First-principles data

[r2SCAN] SrCa2SnO (P4/mmm) (remark: doubtful: the cell and its end members may not have kept one structure): alloy formation enthalpy from the Pm-3m parent compounds Ca3SnO and Sr3SnO = 26.74 meV per atom